Calculated properties

Formula, Space group, Functional, Result
BaAu2SnGe, P4/nmm, r²SCAN, density of states at the Fermi level with spin-orbit coupling 0.40 per eV per atom
Cr₃O₈Ra₂Y, P4/mmm, r2SCAN+U, density of states at the Fermi level with spin-orbit coupling 0.11 per eV per atom
GeHfRh, P-62m, r²SCAN, density of states at the Fermi level with spin-orbit coupling 0.56 per eV per atom
As₂SbZr₅, I4/mcm, r²SCAN, density of states at the Fermi level with spin-orbit coupling 0.45 per eV per atom
Pt₅Sc₃, Cmmm, r²SCAN, density of states at the Fermi level with spin-orbit coupling 0.46 per eV per atom; cohesion energy calculated with SO coupling 5.90 eV per atom
GaPSnSr₂, P2₁/m, r2SCAN+rVV10, density of states at the Fermi level with spin-orbit coupling 0.03 per eV per atom
NiO₄PtTl, Imma, r2SCAN+U, density of states at the Fermi level with spin-orbit coupling 0.23 per eV per atom
Al₃PtTa₂, P6₃/mmc, r²SCAN, density of states at the Fermi level with spin-orbit coupling 0.29 per eV per atom; cohesion energy calculated with SO coupling 5.85 eV per atom
CSc₂Sn, R-3m, r²SCAN, density of states at the Fermi level with spin-orbit coupling 0.38 per eV per atom
PdPt₃Sc₂Si₄, P-4m2, r²SCAN, density of states at the Fermi level with spin-orbit coupling 0.49 per eV per atom
Ru₂Sc₇Te₂, Imm2, r²SCAN, density of states at the Fermi level with spin-orbit coupling 0.55 per eV per atom
Hg₂IrNa₃O₆, C2/m, r²SCAN, density of states at the Fermi level with spin-orbit coupling 0.06 per eV per atom